Computed values

(010)-oriented Ba₃SiO surface (Pnma), outermost layer half a plane of Ba, subsurface O by r2SCAN+rVV10 => work function φ 1.90 eV
Cu3O2(AsF6) (C2/m), (001) surface, ending in F over 2 F by r2SCAN+rVV10 => work function φ 7.56 eV
(100)-oriented Mo₅Ge₃ surface (I4/mcm), outermost layer Mo, subsurface Ge by r²SCAN => work function φ 4.05 eV
(110)-oriented Cu₂HgGeSe₂S₂ surface (C2), outermost layer Hg, subsurface Se by r²SCAN => work function φ 5.39 eV
(001)-oriented D022 NbPd₃ surface, outermost layer NbPd, subsurface 2 Pd by r²SCAN => work function φ 4.68 eV
(0001)-oriented hexagonal Ni₂Si surface, outermost layer Ni, subsurface NiSi by r²SCAN => work function φ 4.42 eV; vs experiment: Ni2Si (Pnma): work function 4.94 eV
SmTl3 (Pm-3m), (111) surface, ending in SmTl3 over SmTl3 by r²SCAN => work function φ 3.74 eV
(100)-oriented eta-carbide Nb₃Cr₃C surface, outermost layer Cr₂C₂, subsurface 2 Cr by r²SCAN => work function φ 4.59 eV
Th7Ir3 (P63mc), (10-11) surface, ending in Th over Th4Ir2 by r²SCAN => work function φ 3.12 eV
(101)-oriented Y₂Ge₃ surface (Immm), outermost layer Y, subsurface 2 Ge by r²SCAN => work function φ 2.92 eV
VFeB (P-62m), (0001) surface, ending in V3B over Fe3B2 by r²SCAN => work function φ 4.08 eV
(110)-oriented SrLaGa₃ surface (Cmcm), outermost layer La, subsurface Sr by r²SCAN => work function φ 2.87 eV